Compound, Symmetry, Case, Theory, Remark, Total magnetic moment per atom [Bohr magnetons per atom]
Ni₃Pt₄Co₂, C2/m, "(001) surface plane, 12.8 Å film", DFT-r2SCAN, -, 0.91
Fe₃MnTe₄, P4̄3m, -, DFT-PBEsol, not the ground state, 0.77
NiCuO₂, -, "slab model of the (100) surface, about 7 Å thick (on the ordered crystal's own axes), with Ag for the outermost Cu", DFT-HSE06, doubtful, 0.08
Co2Ni3, R-3m, "(10-11) surface, 8.4 Å film", DFT-PBEsol, -, 1.10